Simulation summary

When NbTi3C4 (Cmmm) is calculated with DFT (LDA), the density of states within about 0.2 eV of the Fermi energy is 0.254 states/eV per atom.